First-principles data

Compound & Symmetry & Case & Method & Remark & Result & experiment \\
\hline
NiAg₄Cu₃ & C2/m & - & PBEsol & - & E_f 0.2 eV per atom & - \\
MgZnMo2O8 & P2 & - & HSE06@PBE & - & calculated direct gap Eg,dir 4.238 eV & - \\
SrCa₃Po₄ & Pm3̄m & - & HSE06 & - & density 5.960 g/cm3; mean nearest-neighbor separation 3.313 Å; unit cell dimension a 6.625 Å; average of the 6 shortest interatomic distances from the Ca site 3.313 Å & - \\
VMoNi8 & P4/m & +0.8% uniaxial strain along [100] & vdW-DF-C09 & - & electronic density of states near the Fermi level (within about 0.2 eV) 1.178 states/eV per atom & - \\
Hf₄B₂GeZn & P6̄m2 & lattice fixed to that of Hf₄C₂GeZn & mBEEF & - & electronic density of states near the Fermi level (within about 0.2 eV) 0.519 states/eV per atom & - \\
copper indium telluride & R3m & - & HSE06 & doubtful: it includes the strain energy of another functional's geometry & E_f -0.4 eV per atom & CuInTe2 (I-42d): formation enthalpy -107.1 kJ/mol \\
Al4BP5 & R3m & - & r²SCAN & - & density 2.409 g/cm3; mean nearest-neighbor separation 2.250 Å; unit cell dimension a 3.752 Å; cell length c 46.41 Å; average of the 4 shortest interatomic distances from the Al site 2.338 Å & - \\
TiRhAgSn & F4̄3m & - & r²SCAN & - & E_f -0.3 eV per atom & - \\
C₄H₈N₃O₄As & P1 & P = 2 GPa & rVV10 & - & mean atomic volume 9 Å3/atom & - \\
TaIr₃Al₂ & P4/mmm & - & LDA & - & electronic density of states near the Fermi level (within about 0.2 eV) 0.268 states/eV per atom & - \\
HfZr₂Pt₂NiAl₃ & Amm2 & - & SevenNet-l3i5 (machine-learned potential) & - & mean atomic volume 17 Å3/atom & - \\
ScRhGa & Pnma & - & PBEsol & without LO-TO splitting & maximum zone-center phonon frequency (no LO-TO splitting) 264 1/cm & - \\
CsKTeSe & P3m1 & -1.2% uniaxial strain along [11-20] & WC & - & electron effective mass 0.37 m₀ & - \\
CdCl2 & - & sheet & PBEsol & - & electron effective mass 0.45 m₀ & - \\
Co₄CuSe₈ & F4̄3m & +2.4% [001] uniaxial strain & PET-OMat-S (machine-learned potential) & - & strain energy Es 1.685 meV atom⁻¹; uniaxial stress (tension positive) 1.285 GPa & - \\
Cu2ZrTe3 & P21/m & - & HSE12s & - & calculated Eg 0.4 eV & - \\
Ni₂Ag₂In₅Bi & P3m1 & - & BEEF-vdW & - & electronic density of states near the Fermi level (within about 0.2 eV) 0.478 states/eV per atom & - \\
ZnSeO4 & I41/a & on the lattice of ZnMoO4 & r²SCAN & - & electron effective mass 0.28 m₀ & - \\
Sr₂GaNbO₆ & I4/m & - & MACE-MPA-0 (machine-learned potential) & without LO-TO splitting & maximum zone-center phonon frequency (no LO-TO splitting) 762 1/cm & - \\
Tl₂TeCl₄Br₂ & I4/mmm & - & HSE03 & - & calculated direct gap Eg,dir 3.062 eV & - \\
Pb₇SnS₆Se₂ & C2/m & biaxially strained by -1.5% in the (100) plane, cell otherwise fixed & GW (G₀W₀@r2SCAN) & - & calculated Eg 0.3 eV & - \\
TiNb₂CoCu₆ & P4mm & - & AM05 & - & calculated Eg 0.0 eV & - \\
Ca₂Co₂SiN & Immm & biaxial ε∥ = -0.5%, (010) plane & r²SCAN & - & electronic density of states near the Fermi level (within about 0.2 eV) 0.483 states/eV per atom; strain energy Es 0.516 meV atom⁻¹; average in-plane stress (σxx + σyy)/2 (tensile > 0) -0.916 GPa & - \\
LiAgAlInS₄ & I4̄ & - & PBEsol & - & electron effective mass 0.26 m₀ & - \\